With r²SCAN, we obtain for As₃Sc₅ in No. 62 an electron population outside the atomic regions per formula unit of 0.28.